Simulation summary

formula; symmetry; method; result
ZnCd₃Se₂Te₂; Cmm2; r²SCAN; direction-averaged hole mass mh (harmonic mean) 0.234 m_0
BaMg₂As₂; Fddd; PET-OMAD-S (machine-learned potential); "GH 17.60 GPa; Hill-averaged Young's modulus 46.60 GPa; Poisson's ratio (Voigt–Reuss–Hill average) 0.324; polycrystalline longitudinal sound velocity 4.049 km/s; S-wave velocity of the polycrystalline material 2.066 km/s; θD from the mean sound velocity 229.6 K"
Hf₄Al₂CB; P3̄m1; optB86b-vdW; enthalpy of formation -0.56 eV/atom
Ag₂LiSb; P6₃/mmc; r2SCAN+D3(BJ); atomic volume 19.7 Å^3/atom